Task: estimate the DFT-LDA result for cesium iodide (CsI2) (#12) (ε_biax = -1% in the (100) plane).
Answer: strain energy 0.789 meV atom⁻¹ and average of the two in-plane principal stresses (tension taken as positive) -0.258 GPa

Task: estimate the SevenNet-0 (machine-learned potential) result for manganese rhodium boride (Mn2RhB2) (#65) (shear strain of +1.5% between the [010] and [001] directions).
Answer: strain energy 0.198 meV atom⁻¹ and shear stress 0.431 GPa

Task: estimate the hybrid DFT (HSE06) result for As1 Ga2 In1 Sb2 (#156) (ε_biax = -4.5% in the (10-10) plane).
Answer: strain energy 41.17 meV atom⁻¹ and average of the two in-plane principal stresses (tension taken as positive) -5.327 GPa

Q: What does vdW-DF give for AgSn2 intermetallic (#225) (ε_biax = +0.8% in the (111) plane)?
A: The strain energy is -0.147 meV atom⁻¹ and the average of the two in-plane principal stresses (tension taken as positive) is -0.163 GPa.